Computed values

With DFT-PBE, we obtain for BiCd₂AsS₆ (P-31c) a ΔE relative to the P-31m ordered structure (67% unlike pairs) of -5.054 meV/atom.